Calculated properties

compound, symmetry, system, theory, remark, result, experiment
wurtzite indium phosphide(11-20), -, d_slab = 8.4 Å, DFT-r2SCAN, -, E_vac − E_CBM 3.76 eV, InP (F-43m): electron affinity 4.38 eV (p-type)
RuSn2, I4/mcm, "(101) surface, 8.5 Å film", DFT-PBEsol, -, density of states N(E) averaged over approximately EF ± 0.2 eV 0.683 states/eV per atom, -
monoclinic VHfS4, P2/m, "sheet, 2 layers thick", PBE+D3(BJ), -, energy of cleavage 0.52 J m-2, -
Ru2PtNi, C2/m, "(010) surface, 8.1 Å film", DFT-PBE, -, density of states N(E) averaged over approximately EF ± 0.2 eV 1.722 states/eV per atom, -
monoclinic InScSi2O7, C2, -, DFT-PBEsol, -, electron effective mass 0.53 m0, -
trigonal PbAl2CaSi(11-20), P3m1, d_slab = 4.3 Å, PET-OMAD-S (machine-learned potential), -, specific surface energy 0.68 J m-2, -
monoclinic ZrHfGe2O8, C2, "neutral Hf_Ge center (site 1 of 2), 24-atom simulation cell", DFT-r2SCAN, -, average outward relaxation of the first-neighbor shell around the defect 0.178 angstrom; displacement d_max of the most displaced host atom 0.182 angstrom, -
orthorhombic Na3PN2O6(010), Imm2, d_slab = 15.7 Å, optB86b-vdW, -, ionization potential (IP) 5.45 eV, -
trigonal Al3As2Sb(11-20), P3m1, d_slab = 10.3 Å, DFT-PBEsol, -, ionization potential (IP) 5.06 eV, -
orthorhombic BiSbTe3, Immm, -, DFT-PBE, -, volume per atom 33.2 Å³/atom, -
tetragonal Ga2Zr3(100), P4/mbm, d_slab = 10.9 Å, DFT-PBE, -, work function Φ 3.27 eV, -
FeNiB2, P21/m, -, DFT (LDA), -, density of states N(E) averaged over approximately EF ± 0.2 eV 0.386 states/eV per atom, -
cubic barium chloride(111), -, d_slab = 8.5 Å, DFT-PBE, -, ionization potential (IP) 7.07 eV, -
hexagonal AgMg14Sb, P-6m2, "neutral Mg_i center, 32 atoms per supercell, pure elements as reference", MACE-MPA-0 (machine-learned potential), -, defect formation enthalpy ΔHf 1.33 eV, -
tetragonal SnTiHf2Pb4O12, I4mm, -, DFT-PBE, -, harmonic mean of the directional hole effective masses 0.599 m0, -
orthorhombic SnZr2SrBa2O9, Cmmm, -, DFT-r2SCAN, -, ρ_calc 6.213 g cm⁻³; average nearest-neighbour interatomic distance 2.234 angstrom; cell parameter a 5.880 angstrom; cell length b 17.59 angstrom; length of lattice vector c 4.172 angstrom; mean bond length at the Ba site for 12-fold coordination 2.954 angstrom, -
cubic WNiSrBaO6, F-43m, "Rb_Ba center, 1 of 4 replaced", DFT-PBEsol, -, cell parameter a 7.898 angstrom; mean dopant–neighbour distance over the 12 closest atoms 2.828 angstrom; lattice volume change on a per-atom basis -1.214 %, -
monoclinic AgLi4F5, C2/m, "neutral Li_i center, 30 atoms per supercell, pure elements as reference", DFT-PBE, doubtful: it includes the strain energy of another functional's geometry, defect formation enthalpy ΔHf 0.67 eV, -
Zr3Ta2C5, R-3m, "(100) surface, 11.2 Å film", DFT-PBE, -, work function Φ 4.60 eV, -
monoclinic VMgF5, C2/c, -, DFT-PBEsol, -, total magnetic moment per atom 0.29 μB/atom, -
trigonal ordered In0.25Ga0.75Se, P3m1, "neutral V_Se center (site 2 of 4), 32-atom simulation cell", HSE06@PBE, doubtful, calculated largest eigenvalue gap in the neighborhood of the Fermi level 0.616 eV, -
trigonal TaZrHfSe6, P312, "sheet, 1-layer", DFT (LDA), -, work function Φ 5.26 eV, -
tetragonal perovskite lead titanate, -, "(001) biaxial strain, ε∥ = +0.5%", DFT-PBE, -, calculated largest eigenvalue gap in the neighborhood of the Fermi level 1.952 eV; calculated HOMO-LUMO energy gap ΔEHL 1.952 eV, -
cubic NiPtSi(110), F-43m, d_slab = 3.9 Å, DFT-PBE, -, average nearest-neighbour interatomic distance 2.372 angstrom; separation of the film's two opposite outermost atomic planes 1.996 angstrom; minimum interatomic distance 2.362 angstrom, -
cadmium sulfide, -, "(11-20) film, thickness ≈ 8 Å", DFT-PBEsol, -, E_vac − E_CBM 4.27 eV, -
monoclinic MnTaGe4(100), C2/m, d_slab = 16.3 Å, DFT-PBEsol, doubtful, work function Φ 4.57 eV, -
cubic WNa7, Pm-3, -, DFT-PBE, -, ρ_calc 2.444 g cm⁻³; average nearest-neighbour interatomic distance 3.044 angstrom; cell parameter a 6.164 angstrom; mean bond length at the Na site for 12-fold coordination 3.542 angstrom; mean bond length at the W site for 12-fold coordination 3.408 angstrom, -
monoclinic InAlSc2N4, Cm, -, DFT (LDA), -, electron effective mass 0.53 m0, -
hexagonal ordered Mg0.5Zn0.5Se(10-10), P6_3mc, d_slab = 3.6 Å, HSE06@PBE, -, calculated min. direct gap 3.410 eV, -
monoclinic TlBS3(010), P2_1/c, d_slab = 17.6 Å, DFT (LDA), -, E_vac − E_CBM 3.27 eV, -
Al2GaB3N3P3, P31m, "(10-10) surface, 4.8 Å film", DFT-PBE, -, average nearest-neighbour interatomic distance 1.692 angstrom; separation of the film's two opposite outermost atomic planes 3.612 angstrom; minimum interatomic distance 1.407 angstrom, -
monoclinic AlGa2P2As(010), Cm, d_slab = 3.9 Å, DFT-PBE, -, ionization potential (IP) 5.60 eV, -